First-principles data

1. amorphous Nb76Ge13Ga11 oxide: r2SCAN with HSE06's shift (remark: a learned potential made the glass) calculated Tauc gap 4.27 eV, refractive index at 633 nm 2.014
2. amorphous Al42Si25B19Ca14 oxide: r2SCAN with HSE06's shift (remark: a learned potential made the glass) calculated Tauc gap 6.47 eV, refractive index at 633 nm 1.582